DFT results

Q: What does DFT-r2SCAN give for hexagonal rubidium cadmium chloride in P63mc (fixed RbCdBr3 cell)?
A: The average of the 2 shortest interatomic distances from the Cl site is 2.664 Å.